Calculated properties

Crystal	Symmetry	Case	Functional	Remark	Result
nickel	-	substitutional indium (In_Ni), doped with 3.7% indium	DFT-LDA	-	density of states N(E) averaged over approximately E_F ± 0.4 eV 1.458 states/eV per atom; near-E_F spin polarization -61.76 %; maximum site-projected spin moment 0.673 μ_B
Al2PAs	R3m	(11-20) surface, 7.9 Å film	SevenNet-0 (machine-learned potential)	-	surface energy γ 0.69 J m-2
Mg4GeSiO8	Ima2, no. 46	-	HSE03	-	computed maximum bandgap in the neighbourhood of the Fermi energy 4.923 eV; computed E_LUMO − E_HOMO 4.923 eV
Al5Cu2Ni3	C2/m	-	r2SCAN meta-GGA	doubtful: it includes the strain energy of another functional's geometry	ΔE_f -0.46 eV per atom
indium nitride(10-10)	-	thickness t = 6.1 Å	PBE+D3	-	surface energy γ 1.34 J m-2
CoNi3Si8	Pmmm	neutral Ni vacancy (site 1 of 2), 24-atom cell, from the pure elements	DFT-LDA	doubtful: it includes the strain energy of another functional's geometry	formation enthalpy 2.66 eV
lithium niobate-type TiFeO3	-	germanium-on-iron substitution (Ge_Fe), 1 out of 8	DFT (PBE)	-	substitution energy E_sub 0.89 eV
In2AlAs3	I-4m2	neutral As-on-Al antisite, 30-atom cell	DFT (PBEsol)	-	computed maximum bandgap in the neighbourhood of the Fermi energy 0.462 eV; computed E_LUMO − E_HOMO 0.462 eV
molybdenum	-	(001) film, thickness: approx. 8 Å	MS2	-	work function 3.98 eV
ordered Zr0.5Ti0.5C(010)	Pmmn, no. 59	thickness t = 4.8 Å	DFT-LDA	doubtful: it includes the strain energy of another functional's geometry	surface energy γ 3.28 J m-2
InGaSe2	P63mc	sheet, 1 layer	DFT-LDA	-	effective mass of electrons 0.15 m0
Fe2PtPd	Pmmm, no. 47	-	DFT (PBEsol)	-	net magnetization 1.62 Bohr magnetons per atom
HfNbN2	P-3m1, no. 164	neutral niobium vacancy (V_Nb), vs. pure elements, 32 atoms/cell	MACE-MPA-0 (machine-learned potential)	-	formation enthalpy 2.26 eV
ThSi2	I41/amd	(110) surface, 5.8 Å film	r2SCAN meta-GGA	-	density of states N(E) averaged over approximately E_F ± 0.2 eV 0.544 states/eV per atom
TiPt8	I4/mmm, no. 139	neutral platinum vacancy (V_Pt) (next to 11 Pt and 1 Ti), 27 atoms per supercell	DFT (PBE)	-	mean radial shift ⟨Δr⟩ of the defect's first neighbours (negative if inward) -0.051 angstrom; maximum host-atom displacement 0.076 angstrom
ZrTa2C3	P-3m1, no. 164	neutral zirconium vacancy (V_Zr), 24 atoms per supercell	DFT (PBE)	-	density of states N(E) averaged over approximately E_F ± 0.4 eV 0.253 states/eV per atom